Computed values

DFT (LDA) run on Mn₄GaGe₃ in R3, No. 146, neutral manganese vacancy (next to 2 Ga, 5 Ge and 6 Mn), 32-atom cell (remark: doubtful: the pseudopotential, basis or grid may have caused an error) finished: net spin moment of the cell = 29.72 μB, largest spin moment on one atom = 2.374 μB
DFT-PBEsol run on CaZr₂TeO₈ in Cmmm, No. 65, phosphorus substituting for oxygen (next to 1 Ca, 1 Te and 1 Zr), 1 in 16 finished: net spin moment of the cell = 1 μB, largest spin moment on one atom = 0.176 μB
TM run on Sr3Ga3Ge2TaO14 in P321, In substituting for Ge, 1 in 4 finished: net spin moment of the cell = 1 μB, largest spin moment on one atom = 0.266 μB
DFT-PBEsol run on scheelite-type CaMoO₄, arsenic substituting for oxygen, 1 in 16 finished: net spin moment of the cell = 1 μB, largest spin moment on one atom = 0.289 μB
DFT (LDA) run on MnBi2S4 in I41/amd, Cr substituting for Mn, 1 in 4 finished: net spin moment of the cell = 1 μB, largest spin moment on one atom = 4.348 μB
TASK run on In₄GaAl₃N₈ in Cm, No. 8, neutral indium vacancy (site 4 of 4), 32-atom cell finished: net spin moment of the cell = 3 μB, largest spin moment on one atom = 0.615 μB
r²SCAN+D3(BJ) run on Ca₃SiO₅ in P6₃mc, No. 186, fluorine substituting for oxygen (site 3 of 3), 1 in 20 finished: net spin moment of the cell = 1 μB, largest spin moment on one atom = 0.067 μB
r²SCAN+rVV10 run on Bi4Si3O12 in I-43d, Hg substituting for Bi, 1 in 8 finished: net spin moment of the cell = 0.999 μB, largest spin moment on one atom = 0.072 μB
DFT-PBEsol run on KNaSn₂Cl₆ in R3, No. 146, neutral chlorine vacancy (site 1 of 2), 30-atom cell finished: net spin moment of the cell = 1 μB, largest spin moment on one atom = 0.246 μB
optB88-vdW run on Cs5CuBi2 in R-3m, neutral Bi-on-Cu antisite, 32-atom cell (remark: doubtful: the moment doesn't fit the electron count, so bands are partly filled on this k-mesh) finished: net spin moment of the cell = 0.923 μB, largest spin moment on one atom = 0.264 μB
DFT (LDA) run on In₅Al₂As₇ in I4̄m2, No. 119, cadmium substituting for indium (site 3 of 3), 1 in 10 (remark: doubtful: the moment doesn't fit the electron count, so bands are partly filled on this k-mesh) finished: net spin moment of the cell = 0.505 μB, largest spin moment on one atom = 0.046 μB
BEEF-vdW run on chalcopyrite ZnSiAs₂, iridium substituting for silicon, 1 in 8 (remark: doubtful: the moment doesn't fit the electron count, so bands are partly filled on this k-mesh) finished: net spin moment of the cell = 0.776 μB, largest spin moment on one atom = 0.288 μB
DFT-PBEsol run on CsKS in P4/nmm, No. 129, neutral cesium vacancy, 24-atom cell (remark: doubtful: the moment doesn't fit the electron count, so bands are partly filled on this k-mesh) finished: net spin moment of the cell = 0.795 μB, largest spin moment on one atom = 0.109 μB
PBEsol+U run on tetragonal SrTiO₃ in I4/mcm, No. 140, sodium substituting for titanium, 1 in 8 (remark: doubtful: the moment doesn't fit the electron count, so bands are partly filled on this k-mesh) finished: net spin moment of the cell = 1.535 μB, largest spin moment on one atom = 0.188 μB
r²SCAN+D3(BJ) run on wolframite-type ZnMoO₄, germanium substituting for oxygen (2-fold site), 6.25% Ge finished: net spin moment of the cell = 2 μB
WC run on Ti₃SiO₈ in Pm, No. 6, vanadium substituting for titanium (site 3 of 3), 1 in 6 finished: net spin moment of the cell = 1 μB, largest spin moment on one atom = 0.882 μB
TASK run on KNaTl₂Br₄ in P2/m, No. 10, cadmium substituting for thallium (site 1 of 2), 1 in 8 finished: net spin moment of the cell = 0.990 μB, largest spin moment on one atom = 0.377 μB
TM run on monoclinic ZrO₂, gallium substituting for zirconium, 1 in 8 (remark: doubtful) finished: net spin moment of the cell = 1 μB
HISS run on LaAlTa₂O₈ in Cm, No. 8, neutral aluminum-on-tantalum antisite defect (site 2 of 2), 24-atom cell (remark: doubtful) finished: net spin moment of the cell = 2 μB, largest spin moment on one atom = 1.097 μB
WC run on delafossite AgInO₂ in R3̄m, No. 166, ruthenium substituting for silver, 1 in 7 finished: net spin moment of the cell = 3.074 μB, largest spin moment on one atom = 2.352 μB
PBEsol+U run on CuCrGeS4 in C2/m, neutral S-on-Ge antisite, 28-atom cell finished: net spin moment of the cell = 0.000 μB, largest spin moment on one atom = 3.127 μB
PBEsol+SOC run on Mg₃BN₃ in P4/mmm, No. 123, rhenium substituting for magnesium (4-fold site), 1 in 24 (remark: doubtful: the moment doesn't fit the electron count, so bands are partly filled on this k-mesh) finished: net spin moment of the cell = 1.157 μB, largest spin moment on one atom = 0.753 μB, largest orbital moment on one atom, in size = 0.280 μB
DFT-r2SCAN run on rock salt CrN in Fm3̄m, No. 225, gallium substituting for chromium, 1 in 16 (remark: not the ground state; doubtful) finished: net spin moment of the cell = 44.43 μB
DFT-r2SCAN run on Fr₂PtCl₆ in Fm3̄m, No. 225, sulfur substituting for chlorine, 1 in 24 finished: net spin moment of the cell = 1 μB, largest spin moment on one atom = 0.503 μB
DFT-r2SCAN run on Mg2InVO6 in R3, neutral In vacancy, 40-atom cell finished: net spin moment of the cell = 2.998 μB, largest spin moment on one atom = 0.655 μB
DFT-PBEsol run on KFeSSe in P2, No. 3, neutral iron vacancy (site 2 of 2), 48-atom cell finished: net spin moment of the cell = 2 μB, largest spin moment on one atom = 2.582 μB
TASK run on La₃MnAlS₇ in P6₃, No. 173, lutetium substituting for lanthanum, 1 in 6 (remark: not the ground state) finished: net spin moment of the cell = 10 μB, largest spin moment on one atom = 4.486 μB
TASK run on ScIn₂AlN₄ in P3m1, No. 156, neutral aluminum vacancy, 32-atom cell finished: net spin moment of the cell = 3 μB, largest spin moment on one atom = 0.587 μB
DFT (LDA) run on In3Al4As7 in Cm, neutral As vacancy (site 5 of 7), 42-atom cell (remark: doubtful: the moment doesn't fit the electron count, so bands are partly filled on this k-mesh) finished: net spin moment of the cell = 0.501 μB, largest spin moment on one atom = 0.110 μB
DFT-HSE06 run on TlCoF₆ in R3̄, No. 148, scandium substituting for cobalt, 1 in 4 finished: net spin moment of the cell = 12 μB, largest spin moment on one atom = 3.314 μB
mBEEF run on NiSnO3 in R3c, Cu substituting for Ni, 1 in 8 finished: net spin moment of the cell = 1 μB, largest spin moment on one atom = 1.635 μB
DFT-r2SCAN run on Sr2ScGaO5 in Cm, Zn substituting for Ga, 1 in 4 (remark: doubtful: the moment doesn't fit the electron count, so bands are partly filled on this k-mesh) finished: net spin moment of the cell = 0.776 μB, largest spin moment on one atom = 0.136 μB